crystal & symmetry & system & functional & remark & result & measured \\
\hline
SrCuOF & P4/nmm & - & revPBE & - & ΔE$_{f}$ -2.1 eV/atom & - \\
MgAg$_{2}$In & Fm$\bar{3}$m & -3% uniaxial strain along [111] & DFT (PBEsol) & doubtful: the k-mesh, or the interpolation on it, may be too coarse & DOS near E$_{F}$ (about ±0.2 eV) 0.203 states/eV per atom; ⟨v$_{F}$⟩ 13.95 10⁵ m/s & - \\
wurtzite magnesium oxide & P6$_{3}$mc & +3.38% shear strain between [1-100] and [11-20] & GLLB-SC & - & theoretical band gap 6.9 eV & unstrained MgO (Fm-3m): band gap = 7.6 eV \\
Sr3Zr2TiO9 & Cmmm & - & r2SCAN+rVV10 & - & orientationally averaged effective hole mass (harmonic average) 1.422 m_e & - \\